DFT results

[LDA on r2SCAN+rVV10 geometries] free-standing (101) slab of tetragonal (P42/nmc) HfO2 with 6 cation layers, bare slab with 2 La replacing surface-layer Hf and 1 oxygen vacancy per 45 Å² in-plane cell, indices in the 3.6 × 3.6 × 5.2 Å basis (remark: not checked against measurements; the doped film is only metastable): solution energy (hexagonal La2O3 consumed, monoclinic HfO2 formed) = -1.198 eV per La, change in vacuum-level discontinuity on dopant incorporation (surface near the dopants minus remote surface) = -0.54 eV